## Hf2ZrSe4S2 [Cm]
optB88-vdW results
remark: doubtful: it includes the strain energy of another functional's geometry
formation energy referenced to the Cm phases of Hf2ZrS6 and Hf2ZrSe6: 6.105 meV/atom

## BeZn2S3 [Imm2]
PET-MAD-S 1.6 (machine-learned potential) results
Voigt–Reuss–Hill shear modulus: 44.00 GPa
aggregate Young's modulus Y (VRH): 111.7 GPa
Poisson's ratio νH in the Hill approximation: 0.269
longitudinal wave velocity of the polycrystalline aggregate: 6.151 km/s
vt (polycrystal): 3.456 km/s
Debye temperature derived from elastic moduli: 439.1 K

## Sr2Fe2OSe2F2 [I4/mmm], at 12 GPa
r2SCAN-L results
net magnetic moment μ: 0.82 Bohr magnetons per atom

## Sr3Ti2GeO9 [P-3m1]
DFT-PBEsol results
C33: 352.0 GPa
C44: 115.9 GPa
Poisson's ratio νH in the Hill approximation: 0.236
longitudinal wave velocity of the polycrystalline aggregate: 7.894 km/s
vt (polycrystal): 4.639 km/s
Debye temperature derived from elastic moduli: 678.3 K

## Sr2Fe2OS2H2 [I4/mmm], on the lattice of Sr2Fe2OS2F2
r2SCAN+rVV10 results
electronic density of states near the Fermi level (within about 0.2 eV): 0.250 states/eV per atom
electron spin polarization in an energy window around EF: -99.61 %
largest local spin magnetic moment μ_spin: 3.426 μB

## Y3SbSe2 [Immm], on the lattice of Y3SbTe2
DFT-PBEsol results
wavenumber of the lowest-lying optical phonon at the Brillouin zone centre (negative if imaginary): 61.80 cm^-1

## Zn6SeS5 [P31m]
DFT (r2SCAN) results
static k value: 8.6

## Sn3TeSe8 [R-3m], +2.25% shear strain between [11-20] and [0001]
BEEF-vdW results
strain energy: 0.110 meV/atom
shearing stress (τ): 0.050 GPa

## WC-type molybdenum mononitride [P-6m2]
r2SCAN+rVV10 results
electronic density of states near the Fermi level (within about 0.2 eV): 0.528 states/eV per atom
mean magnitude of the group velocity on the Fermi surface: 6.526 10⁵ m/s

## magnesium telluride [P42/mnm], at 2 GPa
DFT (r2SCAN) results
remark: without LO-TO splitting
highest-frequency Γ mode without LO–TO splitting: 292 cm^-1

## Ba3Sc2Cu2O5S2 [I4/mmm]
vdW-DF-C09 results
hole conductivity effective mass (directional harmonic mean): 1.131 m0

## NiAlGe [F-43m], at 12 GPa
hybrid DFT (HSE06) results
electronic density of states near the Fermi level (within about 0.2 eV): 0.256 states/eV per atom
mean magnitude of the group velocity on the Fermi surface: 11.54 10⁵ m/s